First-principles data

Ca2Zr7O16 in R-3 by HSE → calculated Eg (direct) 5.62 eV, calculated band-gap energy (incl. SOC) 5.49 eV
VBaTeO₆ in P-31c by HSE → calculated Eg (direct) 3.20 eV, calculated band-gap energy (incl. SOC) 3.17 eV
C₂H₃N₃O₅SZn₂ in Pnma by HSE → calculated Eg (direct) 6.50 eV, calculated band-gap energy (incl. SOC) 6.50 eV
CdCe₂N₂Se₂ in P4₂/nmc by HSE → calculated Eg (direct) 1.91 eV, calculated band-gap energy (incl. SOC) 1.74 eV, calculated minimum vertical band gap in the presence of SOC 1.74 eV